{"compound": "(110) orthorhombic Pb₂SrF₆ surface", "space_group": "#71", "system": "10.1 Å film", "method": "r²SCAN+rVV10", "surface formation energy [J/m²]": 0.43}
{"compound": "(010) monoclinic ZnMg₂Te₃ surface", "space_group": "#9", "system": "6.7 Å film", "method": "r2SCAN", "surface formation energy [J/m²]": 0.36}
{"compound": "(101) tetragonal HfO₂ surface", "system": "11.7 Å film", "method": "r2SCAN", "surface formation energy [J/m²]": 1.34}
{"compound": "(101̄0) trigonal In₂La₃Ge surface", "space_group": "#164", "system": "4.7 Å film", "method": "PET-MAD-S 1.6 (machine-learned potential)", "surface formation energy [J/m²]": 0.93}
{"compound": "(010) monoclinic La₆SbBi₅ surface", "space_group": "#12", "system": "20.8 Å film", "method": "HSE06", "remark": "doubtful: it includes the strain energy of another functional's geometry", "surface formation energy [J/m²]": 0.93}
{"compound": "(110) orthorhombic HgCdSeTe surface", "space_group": "#26", "system": "7.7 Å film", "method": "r²SCAN+SOC", "remark": "doubtful: it includes the strain energy of another functional's geometry", "surface formation energy [J/m²]": 0.19}
{"compound": "(001) monoclinic AlNaSe₂ surface", "space_group": "#12", "system": "5.6 Å film", "method": "HSE06", "surface formation energy [J/m²]": 0.48}
{"compound": "(101) tetragonal PtMo₄Ta₅ surface", "space_group": "#123", "system": "6.3 Å film", "method": "HSE06", "remark": "doubtful: it includes the strain energy of another functional's geometry", "surface formation energy [J/m²]": 3.29}
{"compound": "(100) tetragonal Ag₂SrSbAs surface", "space_group": "#129", "system": "4.6 Å film", "method": "r2SCAN", "surface formation energy [J/m²]": 0.57}
{"compound": "(112̄0) trigonal PbCoO₆At surface", "space_group": "#149", "system": "5.2 Å film", "method": "SOGGA", "remark": "doubtful: it includes the strain energy of another functional's geometry", "surface formation energy [J/m²]": 0.51}
{"compound": "CoZnSn", "space_group": "Ama2", "system": "(010) surface, 8.1 Å film", "method": "MACE-MPA-0 (machine-learned potential)", "surface formation energy [J/m²]": 1.15}
{"compound": "(101̄0) rhombohedral MoScO₂ surface", "space_group": "#166", "system": "4.4 Å film", "method": "PBEsol", "surface formation energy [J/m²]": 1.18}
{"compound": "(110) cubic SnRuVTi surface", "space_group": "#216", "system": "11.1 Å film", "method": "LDA", "remark": "doubtful: it includes the strain energy of another functional's geometry", "surface formation energy [J/m²]": 2.08}
{"compound": "(100) orthorhombic ordered InAs₀.₈Sb₀.₂ surface", "space_group": "#44", "system": "6.6 Å film", "method": "PET-OMAD-S (machine-learned potential)", "surface formation energy [J/m²]": 0.51}
{"compound": "InGeTe3", "space_group": "P21/m", "system": "(010) surface, 6.4 Å film", "method": "HSE06", "remark": "doubtful: it includes the strain energy of another functional's geometry", "surface formation energy [J/m²]": 0.28}
{"compound": "(100) tetragonal MoTa surface", "space_group": "#129", "system": "8.0 Å film", "method": "r²SCAN+SOC", "remark": "doubtful: it includes the strain energy of another functional's geometry", "surface formation energy [J/m²]": 3.48}
{"compound": "Au2Ag6Sb", "space_group": "Immm", "system": "(010) surface, 8.7 Å film", "method": "PET-MAD-S 1.6 (machine-learned potential)", "surface formation energy [J/m²]": 0.96}
{"compound": "Zr2CrZn", "space_group": "P4/mmm", "system": "(110) surface, 9.2 Å film", "method": "HSE06", "remark": "doubtful: it includes the strain energy of another functional's geometry", "surface formation energy [J/m²]": 0.77}
{"compound": "(110) tetragonal Al₄Ni₅Zr surface", "space_group": "#123", "system": "4.1 Å film", "method": "HISS", "remark": "doubtful: it includes the strain energy of another functional's geometry", "surface formation energy [J/m²]": 1.72}
{"compound": "(111) cubic In₂La₆N surface", "space_group": "#225", "system": "17.5 Å film", "method": "LDA", "remark": "doubtful: it includes the strain energy of another functional's geometry", "surface formation energy [J/m²]": 0.89}
{"compound": "(112̄0) trigonal Mo₂Ta₂CN surface", "space_group": "#164", "system": "9.3 Å film", "method": "MACE-MPA-0 (machine-learned potential)", "surface formation energy [J/m²]": 2.47}
{"compound": "Mg3Ir2PtIn3", "space_group": "P-62m", "system": "(10-10) surface, 19.7 Å film", "method": "HSE06", "remark": "doubtful: it includes the strain energy of another functional's geometry", "surface formation energy [J/m²]": 1.19}
{"compound": "(010) monoclinic CoMo₂W₂ surface", "space_group": "#8", "system": "4.7 Å film", "method": "HISS", "remark": "doubtful: it includes the strain energy of another functional's geometry", "surface formation energy [J/m²]": 3.57}
{"compound": "(100) tetragonal PdTiZr surface", "space_group": "#107", "system": "7.9 Å film", "method": "r2SCAN", "surface formation energy [J/m²]": 2.05}
{"compound": "Sc4CS3", "space_group": "I4/mmm", "system": "(100) surface, 7.6 Å film", "method": "r2SCAN", "surface formation energy [J/m²]": 0.67}
{"compound": "(010) orthorhombic ordered Hg₀.₂Zn₀.₈Te surface", "space_group": "#44", "system": "10.9 Å film", "method": "PBEsol", "surface formation energy [J/m²]": 0.33}
{"compound": "(101) tetragonal Ru₄WTi₅ surface", "space_group": "#123", "system": "9.0 Å film", "method": "HSE06", "remark": "doubtful: it includes the strain energy of another functional's geometry", "surface formation energy [J/m²]": 3.13}
{"compound": "(001) monoclinic GaFrS₂ surface", "space_group": "#15", "system": "5.4 Å film", "method": "r2SCAN", "surface formation energy [J/m²]": 0.39}
{"compound": "(110) cubic SnNiPdZr surface", "space_group": "#216", "system": "4.5 Å film", "method": "PBEsol", "surface formation energy [J/m²]": 1.51}
{"compound": "(101̄0) rhombohedral GaPd₂Ba surface", "space_group": "#166", "system": "7.6 Å film", "method": "PBEsol", "surface formation energy [J/m²]": 1.12}
{"compound": "(100) orthorhombic Ga₂In₃AsSb₄ surface", "space_group": "#44", "system": "4.4 Å film", "method": "MACE-MPA-0+D3(BJ) (machine-learned potential)", "surface formation energy [J/m²]": 0.54}
{"compound": "(010) orthorhombic Al₂InAsSb₂ surface", "space_group": "#44", "system": "6.5 Å film", "method": "PET-OMat-S (machine-learned potential)", "surface formation energy [J/m²]": 0.53}